Compound  Case  Theory  Remark  Isotropic HFCC of ⁸⁹Y [MHz]  Axial component b of the ⁸⁹Y hyperfine tensor (where A∥ = a + 2b) [MHz]
bixbyite Y₂O₃  complex of an Al-on-Y substitution and an Al-on-Y substitution (AlY–AlY), charge -1, spin 1/2, on the Y site with 6 O at a mean 2.28 Å and the Y site with 6 O at a mean 2.28 Å, about C1 symmetry, nucleus: Y with 6 O at 2.23 to 2.39 Å, 3.76 Å from the atom with the most spin  r2SCAN on HSE06 geometries  hardly checked against measurements for such a metal; the orbital term is left out, and may be large; the isotropic part lacks core polarization  -39.9  -4.44